{"compound": "BiSbS2Br2", "space_group": "No. 31", "method": "r2SCAN+D3(BJ)", "remark": "doubtful: it includes the strain energy of another functional's geometry", "energy of mixing ΔE_mix (reference states: SbSBr and BiSBr, both in space group Pnma) [meV per atom]": -2.745}